First-principles data

GGA-PBEsol predicts that C3Ta5 (No. 193) has a density of 15.90 g/cm³, a mean distance to the nearest neighbour of 2.308 Å, a lattice constant a of 6.688 Å, a lattice constant c of 5.072 Å and a mean distance from the C site to its 11 nearest neighbours of 2.545 Å.